DFT results

Task: estimate the DFT-r2SCAN result for WCrO6 in P4/mmm (-3% biaxial strain in the (001) plane).
Answer: average in-plane normal stress (+ tensile, − compressive) -22.17 GPa

Q: What does DFT-PBEsol give for t-LaNbO4 (-3% biaxial strain in the (001) plane)?
A: The average in-plane normal stress (+ tensile, − compressive) is -8.274 GPa.

Task: estimate the DFT-r2SCAN result for ordered Ge1.5Si1.5N4 in P31c (+3% biaxial strain in the (0001) plane).
Answer: average in-plane normal stress (+ tensile, − compressive) 12.57 GPa

Q: What does DFT-PBEsol give for 4H-SiC (-1.5% biaxial strain in the (10-10) plane, other dimensions held)?
A: The average in-plane normal stress (+ tensile, − compressive) is -9.243 GPa.

Q: What does DFT-PBEsol give for orthorhombic ZnGeN2 (+1.5% biaxial strain in the (001) plane) (remark: doubtful)?
A: The average in-plane normal stress (+ tensile, − compressive) is 5.732 GPa.

Task: estimate the DFT-PBE result for GeSi2N4 in Pm (-1.6% biaxial strain in the (100) plane).
Answer: average in-plane normal stress (+ tensile, − compressive) -6.675 GPa

Q: What does PET-OMAD-S (machine-learned potential) give for ordered SnS0.5Te0.5 in Pm (-1.5% biaxial strain in the (010) plane)?
A: The average in-plane normal stress (+ tensile, − compressive) is -0.887 GPa.

Q: What does DFT-PBEsol give for Pb2CGe in Cm (-2% biaxial strain in the (100) plane)?
A: The average in-plane normal stress (+ tensile, − compressive) is -1.793 GPa.

Task: estimate the DFT (LDA) result for FeCoNi2 in Cm (+2% biaxial strain in the (001) plane).
Answer: average in-plane normal stress (+ tensile, − compressive) 6.870 GPa

Q: What does DFT-PBEsol give for TiNb3CN3 in P4/mmm (+2% biaxial strain in the (001) plane, other dimensions held)?
A: The average in-plane normal stress (+ tensile, − compressive) is 13.69 GPa.

Q: What does DFT-r2SCAN give for Cd2TiSnO6 in R3 (+1.6% biaxial strain in the (0001) plane)?
A: The average in-plane normal stress (+ tensile, − compressive) is 5.131 GPa.

Task: estimate the DFT-PBEsol result for Ti3GeO8 in Cm (+3% biaxial strain in the (100) plane, other dimensions held).
Answer: average in-plane normal stress (+ tensile, − compressive) 11.93 GPa

Q: What does vdW-DF2 give for In5Sb3As2 in I-4m2 (-1.5% biaxial strain in the (001) plane)?
A: The average in-plane normal stress (+ tensile, − compressive) is -0.710 GPa.

Q: What does DFT (LDA) give for wurtzite MgTe in P63mc (+0.8% biaxial strain in the (11-20) plane)?
A: The average in-plane normal stress (+ tensile, − compressive) is 0.403 GPa.

Q: What does DFT-PBEsol give for α-GaN (+1.5% biaxial strain in the (11-20) plane) (remark: doubtful)?
A: The average in-plane normal stress (+ tensile, − compressive) is 5.866 GPa.

Q: What does DFT-PBE give for Cu2ZnSnS4 in I-42m (+2.4% biaxial strain in the (100) plane, other dimensions held) (remark: doubtful)?
A: The average in-plane normal stress (+ tensile, − compressive) is 3.145 GPa.

Q: What does DFT-PBEsol give for ordered Sc0.5In0.5N in R-3m (+2% biaxial strain in the (10-10) plane)?
A: The average in-plane normal stress (+ tensile, − compressive) is 7.242 GPa.

Q: What does DFT-PBEsol give for Sr2TiRuO6 in I4/m (+0.8% biaxial strain in the (001) plane) (remark: doubtful)?
A: The average in-plane normal stress (+ tensile, − compressive) is 2.961 GPa and the spin polarization ratio near the Fermi energy is -41.07 %.

Task: estimate the DFT-PBEsol result for C15 Au2Pb (+2.4% biaxial strain in the (110) plane).
Answer: average in-plane normal stress (+ tensile, − compressive) 2.704 GPa

Task: estimate the DFT-PBE result for ordered In0.8Ga0.2Sb in Cm (+2.4% biaxial strain in the (001) plane).
Answer: average in-plane normal stress (+ tensile, − compressive) 1.480 GPa

Task: estimate the rigid-ion Morse (force field) result for ordered Sn0.5Si0.5O2 in P21 (+1.6% biaxial strain in the (100) plane, other dimensions held).
Answer: average in-plane normal stress (+ tensile, − compressive) 0.338 GPa

Q: What does DFT-PBE give for Sc5InN6 in C2/m (+1% biaxial strain in the (001) plane, other dimensions held)?
A: The average in-plane normal stress (+ tensile, − compressive) is 4.366 GPa.

Task: estimate the DFT (LDA) result for AgCu3O2 in Cmce (+1% biaxial strain in the (001) plane) (remark: doubtful).
Answer: average in-plane normal stress (+ tensile, − compressive) 0.521 GPa

Q: What does DFT-PBE give for LiInTe2 in R3m (+1% biaxial strain in the (0001) plane)?
A: The average in-plane normal stress (+ tensile, − compressive) is 0.539 GPa.